Simulation summary

crystal, case, functional, remark, result
*Ru(C2H5) + *O → *Ru(CH3CH) + *OH on Ru(10-15), -, optB88-vdW//rev-vdW-DF2, this method puts whole depositions too far uphill, ΔE of reaction with adsorbates at infinite separation 0.12 eV
the reaction Mo(PhEt)* → Mo* + PhEt* on Mo(321), PhEt: ethylbenzene, optB88-vdW//rev-vdW-DF2, this method puts whole depositions too far uphill, ΔE of reaction with adsorbates at infinite separation 0.13 eV
amorphous SiO2 with 4.1 OH per nm², "reaction O-[C3H9Si]* + Ru(acac)3 → O-Ru(acac)2* + [C3H9Si]acac (Ru(acac)3 = tris(acetylacetonato)ruthenium) at a full inhibitor layer of (dimethylamino)trimethylsilane (bound by SiMe3(NMe2) + H* → SiC3H9* + C2H7N; 2.8 per nm²), less one molecule per cell,, 1.45 nm² cell", optB88-vdW//r²SCAN+rVV10, not checked against measurements; one patch of a glass that a learned potential made; the slab has a lower form, "reaction energy before product desorption, relative to the separated reactants 0.33 eV; overall reaction energy, separated reactants to separated products 1.74 eV"